Computed values

Within GGA-PBEsol, IrRhO$_4$ in P$\bar{4}$2$_1$m is found to have a theoretical density of 9.57 g/cm3 and a DOS at E$_F$ of 0.48 per eV per atom.